tetragonal BaSrGa$_{2}$ [P4/mmm] by r²SCAN -> resistivity times mean free path along worst axis 38.6 ×10⁻¹⁶ Ω m²
triclinic C$_{12}$H$_{18}$Cl$_{4}$N$_{4}$Zn [P$\bar{1}$] by r2SCAN+rVV10 -> distance to the next valence band 0.07 eV
monoclinic CsRb$_{3}$Cu$_{2}$P$_{2}$ [Pm] by r2SCAN+rVV10 -> energy of formation -0.4 eV/atom
orthorhombic Sr(ClO$_{2}$)$_{2}$ [Ccce] by r2SCAN+rVV10 -> energy above hull 278 meV/atom, cohesive energy 3.30 eV/atom, density 3.43 g/cm³; vs experimental value: Sr(ClO2)2 (phase not stated): density 3.23 g/cm³ (298 K)
orthorhombic YFeAl [Amm2] by r²SCAN -> energy of formation -0.3 eV/atom
orthorhombic Rb$_{7}$Au$_{5}$H$_{2}$ [Immm] by r²SCAN -> interband ε2 (0.5 eV) 21, interband ε2 (0.75 eV) 9.8, interband ε2 (1 eV) 6.4, interband ε2 (1.25 eV) 2.0, interband ε2 (1.5 eV) 1.2, interband ε2 (2 eV) 0.74
monoclinic K$_{3}$NpSb$_{2}$Te$_{6}$ [C2/m] by r2SCAN+rVV10 shifted to the HSE06 gap -> calculated onset above band gap 0.22 eV, onset of direct absorption at 10 per μm 2.28 eV, direct absorption at 589 nm 0.19 per μm, efficiency of an ideal solar cell 0.5 μm thick by direct absorption 17.5 %
monoclinic Sr$_{2}$PtCu [P2$_{1}$/m] by r²SCAN -> electrons per atom (filled shells, Pt 5d) 9.5, band centre from the Fermi level (filled shells, Pt 5d) -2.94 eV, electrons per atom (filled shells, Cu 3d) 9.9, band centre from the Fermi level (filled shells, Cu 3d) -2.77 eV